Computed values

With LDA, we obtain for the Cr2InCl6(11-20) surface (space group #162) (12.4 Å thick film) (remark: doubtful: it includes the strain energy of another functional's geometry) a γ_surf of 0.31 J/m^2.
Calculations on the Ag2GaBO4(100) surface (space group #82) (4.8 Å thick film) with MACE-MPA-0 (machine-learned potential) yield a γ_surf of 0.39 J/m^2.
With PET-OMat-S (machine-learned potential), we obtain for the CoPtGe4(11-20) surface (space group #166) (8.1 Å thick film) a γ_surf of 0.91 J/m^2.
Calculations on the YRhPO(100) surface (space group #129) (7.8 Å thick film) with r2SCAN yield a γ_surf of 1.27 J/m^2.
Calculations on the MnPd2Sn(110) surface (space group #225) (6.7 Å thick film) with r²SCAN+rVV10 yield a γ_surf of 1.36 J/m^2.
Calculations on the (100) surface of LaRu2GeP (space group I4mm) (6.2 Å film) with PET-OMat-S (machine-learned potential) yield a γ_surf of 1.64 J/m^2.
With PBEsol+SOC, we obtain for the Ti3Fe4Ga(110) surface (space group #123) (4.1 Å thick film) (remark: doubtful) a γ_surf of 2.30 J/m^2.
Calculations on the W3Mo2(0001) surface (space group #166) (4.5 Å thick film) with EAM (force field) yield a γ_surf of 3.35 J/m^2.
Calculations on the Fe6Co(11-20) surface (space group #148) (10.5 Å thick film) with LDA (remark: doubtful: it includes the strain energy of another functional's geometry) yield a γ_surf of 3.69 J/m^2.
With HSE06, we obtain for the K2CdGeSe4(001) surface (space group #121) (6.8 Å thick film) a γ_surf of 0.61 J/m^2.
Calculations on the Sc3P2(010) surface (space group #62) (7.5 Å thick film) with r²SCAN+D3(BJ)-ATM yield a γ_surf of 1.88 J/m^2.
With MS-B86bl, we obtain for the Ti2Ni2Al(100) surface (space group #127) (13.4 Å thick film) (remark: doubtful: it includes the strain energy of another functional's geometry) a γ_surf of 2.45 J/m^2.
Calculations on the matlockite-type BaFCl(100) surface (space group #129) (6.5 Å thick film) with PBEsol yield a γ_surf of 0.49 J/m^2.
With MACE-MPA-0 (machine-learned potential), we obtain for the TiCrMnAl(110) surface (space group #216) (6.3 Å thick film) a γ_surf of 1.91 J/m^2.
With r2SCAN, we obtain for a (001) slab of thallium astatide (TlAt) (space group #225) (10.5 Å thick film) a γ_surf of 0.10 J/m^2.
With r2SCAN, we obtain for the (010) surface of Ba2Se3 (space group P-1) (14.7 Å film) a γ_surf of 0.46 J/m^2.
With PET-OMat-S (machine-learned potential), we obtain for the La4Sc(101) surface (space group #139) (7.2 Å thick film) a γ_surf of 0.78 J/m^2.
With PET-OMat-S (machine-learned potential), we obtain for a (001) slab of cobalt diselenide (CoSe2) (space group #227) (11.9 Å thick film) a γ_surf of 0.29 J/m^2.
With r2SCAN, we obtain for the Sn3GeO8(001) surface (space group #71) (10.0 Å thick film) a γ_surf of 1.31 J/m^2.
Calculations on the (010) surface of SnHgS2 (space group P-1) (10.4 Å film) with r2SCAN yield a γ_surf of 0.39 J/m^2.
Calculations on the (010) surface of Ta4Ga2N (space group Pbam) (14.7 Å film) with PBEsol yield a γ_surf of 2.94 J/m^2.
With HISS, we obtain for the ScTa4Fe5(110) surface (space group #123) (4.3 Å thick film) (remark: doubtful: it includes the strain energy of another functional's geometry) a γ_surf of 2.26 J/m^2.
With PBEsol, we obtain for the Sc6C2Bi3(101) surface (space group #139) (8.7 Å thick film) a γ_surf of 1.04 J/m^2.
Calculations on the VTaC2(100) surface (space group #12) (6.5 Å thick film) with r²SCAN+SOC (remark: doubtful: it includes the strain energy of another functional's geometry) yield a γ_surf of 1.54 J/m^2.
With LDA, we obtain for the NbRh(100) surface (space group #51) (20.4 Å thick film) (remark: doubtful: it includes the strain energy of another functional's geometry) a γ_surf of 2.59 J/m^2.
With rev-vdW-DF2, we obtain for the LaIrRhAs2(100) surface (space group #129) (4.3 Å thick film) (remark: doubtful: it includes the strain energy of another functional's geometry) a γ_surf of 1.11 J/m^2.
With N12, we obtain for the (11-20) surface of Mg2CdHgSe4 (space group P3m1) (8.6 Å film) (remark: doubtful: it includes the strain energy of another functional's geometry) a γ_surf of 0.24 J/m^2.
With PBEsol, we obtain for the Pd2NiTe4(001) surface (space group #12) (11.6 Å thick film) a γ_surf of 0.85 J/m^2.
Calculations on the Ag7Cu3(110) surface (space group #123) (4.0 Å thick film) with HSE06 (remark: doubtful: it includes the strain energy of another functional's geometry) yield a γ_surf of 0.96 J/m^2.
Calculations on the CaCuIn(10-10) surface (space group #189) (19.1 Å thick film) with PET-OMat-S (machine-learned potential) yield a γ_surf of 0.78 J/m^2.
Calculations on the (10-10) surface of Ti2CSb (space group P63/mmc) (13.9 Å film) with r2SCAN yield a γ_surf of 2.15 J/m^2.
With PBEsol, we obtain for the Fe2PdNi6(001) surface (space group #12) (14.3 Å thick film) a γ_surf of 2.94 J/m^2.